First-principles data

Task: estimate the HSE06 on r2SCAN geometries result for an O atom (bonded to 4 In; 3.27 Å from the defect) at interstitial H (charge -1; as a hydroxyl; nearest metals In at 2.6 Å, In at 2.7 Å, In at 2.7 Å, In at 2.9 Å and In at 3.5 Å) in amorphous In2O3 (remark: such values missed their lab check; a learned potential made the glass; it may ionize in a larger cell; metals trap two of the electrons, and in HSE06 such forms are almost never as stable as charge +1; includes a lasting rearrangement of the glass).
Answer: ¹⁷O quadrupole coupling constant (C_Q) -1.84 MHz

Q: What does r2SCAN give for an O atom (bonded to 4 In at 2.16 to 2.45 Å) in amorphous In-Zn oxide (In:Zn = 5:1) (defect-free, quenched sample 3) (remark: such values missed their lab check; a learned potential made the glass)?
A: The ¹⁷O quadrupole coupling constant (C_Q) is 3.34 MHz and the EFG asymmetry parameter η is 0.59.